Q: What does r2SCAN give for YHf2Re6(101) surface (space group I4_1/amd)?
A: The surface energy per unit area is 2.76 J/m^2.

Q: What does r2SCAN+rVV10 give for the (211) surface of La2ReO5 (space group I4/m)?
A: The surface energy per unit area is 1.22 J/m^2.

Q: What does r2SCAN give for Zn3SeS2(010) surface (space group Imm2)?
A: The surface energy per unit area is 0.48 J/m^2.

Q: What does r2SCAN give for Fe5Co2Al(001) surface (space group Pmma)?
A: The surface energy per unit area is 1.79 J/m^2.

Q: What does r2SCAN give for ZnBe2S3(110) surface (space group Cc)?
A: The surface energy per unit area is 0.61 J/m^2.

Task: estimate the r2SCAN result for Li2BiNbO6(10-14) surface (space group R3) (remark: may be polar).
Answer: surface energy per unit area 0.99 J/m^2

Task: estimate the r2SCAN result for FePt2Zn(112) surface (space group I4/mmm).
Answer: surface energy per unit area 1.64 J/m^2

Task: estimate the r2SCAN result for BeMo2N4(20-23) surface (space group P6_3/mmc).
Answer: surface energy per unit area 0.29 J/m^2

Task: estimate the r2SCAN result for Ba4Ti4Ge5O22(110) surface (space group C2/m).
Answer: surface energy per unit area 1.05 J/m^2

Q: What does r2SCAN give for Ag2Al3C(01-15) surface (space group P-3m1)?
A: The surface energy per unit area is 0.96 J/m^2.

Q: What does r2SCAN give for NiZnAs(110) surface (space group P-43m) (no spin)?
A: The surface energy per unit area is 0.98 J/m^2.

Task: estimate the r2SCAN result for Hf2ZnN(150) surface (space group Cmcm).
Answer: surface energy per unit area 1.77 J/m^2